Formula & Symmetry & System & Theory & Remark & Result \\
\hline
NiPtF$_{6}$ & R-3, No. 148 & - & SevenNet-0 (machine-learned potential) & - & shear modulus (Hill average) 22.96 GPa; Young's modulus (Hill average) 58.27 GPa; Poisson's ratio (Hill average) 0.269; longitudinal speed of sound in a polycrystal 3.501 km/s; transverse speed of sound in a polycrystal 1.969 km/s; elastic Debye temperature 278.2 K \\
CoPd$_{4}$Ni$_{8}$ & C2/m, No. 12 & - & EAM (force field) & - & shear modulus (Hill average) 52.47 GPa; Young's modulus (Hill average) 141.2 GPa; Poisson's ratio (Hill average) 0.345; longitudinal speed of sound in a polycrystal 4.737 km/s; transverse speed of sound in a polycrystal 2.303 km/s; elastic Debye temperature 333.6 K \\
Sc$_{2}$Co$_{3}$Si & P6$_{3}$/mmc, No. 194 & - & r²SCAN & - & shear modulus (Hill average) 87.22 GPa; Young's modulus (Hill average) 223.1 GPa; elastic constant C11 311.2 GPa; elastic constant C12 85.31 GPa; elastic constant C13 107.7 GPa; elastic constant C33 290.2 GPa \\
LiCo3C & Pm-3m & - & SevenNet-l3i5 (machine-learned potential) & - & shear modulus (Hill average) 62.48 GPa; Young's modulus (Hill average) 166.7 GPa; elastic constant C11 334.4 GPa; elastic constant C12 83.59 GPa; elastic constant C44 37.60 GPa; Poisson's ratio (Hill average) 0.334 \\
MgZrPd2 & Cmmm & - & PET-OMAD-S (machine-learned potential) & - & shear modulus (Hill average) 32.61 GPa; Young's modulus (Hill average) 87.93 GPa; Poisson's ratio (Hill average) 0.348; longitudinal speed of sound in a polycrystal 4.192 km/s; transverse speed of sound in a polycrystal 2.024 km/s; elastic Debye temperature 262.8 K \\
MgSnSb$_{2}$ & I-42d, No. 122 & - & PET-OMAD-S (machine-learned potential) & - & shear modulus (Hill average) 19.23 GPa; Young's modulus (Hill average) 50.15 GPa; elastic constant C11 61.61 GPa; elastic constant C12 35.09 GPa; elastic constant C13 33.58 GPa; elastic constant C33 56.93 GPa \\
LiBa$_{2}$CuAs$_{2}$ & P-6m2, No. 187 & - & PET-OMat-S (machine-learned potential) & - & shear modulus (Hill average) 29.34 GPa; Young's modulus (Hill average) 71.92 GPa; elastic constant C11 87.34 GPa; elastic constant C12 23.29 GPa; elastic constant C13 25.49 GPa; elastic constant C33 71.44 GPa \\
Cd$_{2}$Hg$_{2}$STe$_{3}$ & P3m1, No. 156 & - & SevenNet-0 (machine-learned potential) & - & shear modulus (Hill average) 7.85 GPa; Young's modulus (Hill average) 21.88 GPa; elastic constant C11 43.59 GPa; elastic constant C12 31.19 GPa; elastic constant C13 25.74 GPa; elastic constant C33 54.96 GPa \\
Mo$_{3}$Ni$_{2}$AgAl$_{15}$ & Cm, No. 8 & - & EAM (force field) & doubtful: it relaxed to a cell whose proportions differ from the given one's by over 8% & shear modulus (Hill average) 27.54 GPa; Young's modulus (Hill average) 74.16 GPa; Poisson's ratio (Hill average) 0.347; longitudinal speed of sound in a polycrystal 5.130 km/s; transverse speed of sound in a polycrystal 2.485 km/s; elastic Debye temperature 328.1 K \\
C$_{5}$H$_{5}$NSe$_{3}$ & P-1, No. 2 & - & PET-OMat-S+D3(BJ) (machine-learned potential) & - & shear modulus (Hill average) 9.73 GPa; Young's modulus (Hill average) 23.50 GPa; Poisson's ratio (Hill average) 0.208 \\
KPb3 & R-3m & - & PET-OMAD-S (machine-learned potential) & - & shear modulus (Hill average) 8.91 GPa; Young's modulus (Hill average) 22.89 GPa; elastic constant C11 23.61 GPa; elastic constant C12 11.89 GPa; elastic constant C13 11.18 GPa; elastic constant C33 52.60 GPa \\
RbMg$_{4}$As$_{3}$ & P4/mmm, No. 123 & - & PET-OMAD-S+D3(BJ) (machine-learned potential) & - & shear modulus (Hill average) 22.28 GPa; Young's modulus (Hill average) 54.40 GPa; elastic constant C11 86.16 GPa; elastic constant C12 19.99 GPa; elastic constant C13 12.86 GPa; elastic constant C33 44.89 GPa \\
CsKZn$_{2}$Bi$_{2}$ & P-3m1, No. 164 & - & r²SCAN & - & shear modulus (Hill average) 14.71 GPa; Young's modulus (Hill average) 36.08 GPa; elastic constant C11 59.01 GPa; elastic constant C12 21.45 GPa; elastic constant C13 6.38 GPa; elastic constant C33 29.23 GPa \\
Ir$_{2}$Ni$_{2}$Ge$_{3}$Si & Pm, No. 6 & - & PET-OMat-S (machine-learned potential) & - & shear modulus (Hill average) 68.74 GPa; Young's modulus (Hill average) 179.2 GPa; Poisson's ratio (Hill average) 0.304; longitudinal speed of sound in a polycrystal 4.804 km/s; transverse speed of sound in a polycrystal 2.551 km/s; elastic Debye temperature 346.5 K \\
RhCo$_{2}$Ir$_{9}$ & P4/mmm, No. 123 & - & MACE-MPA-0 (machine-learned potential) & - & shear modulus (Hill average) 201.4 GPa; Young's modulus (Hill average) 509.3 GPa; elastic constant C11 576.3 GPa; elastic constant C12 256.6 GPa; elastic constant C13 252.3 GPa; elastic constant C33 566.5 GPa \\
Li$_{3}$Y$_{3}$Pd$_{2}$PtSi$_{3}$ & Cm, No. 8 & Cm order & PET-OMAD-S (machine-learned potential) & - & shear modulus (Hill average) 28.51 GPa; Young's modulus (Hill average) 78.20 GPa; highest zone-centre vibration of the computed cell 377.3 cm⁻¹; energy relative to the Imm2 order -0.222 meV/atom; Poisson's ratio (Hill average) 0.371; longitudinal speed of sound in a polycrystal 4.599 km/s \\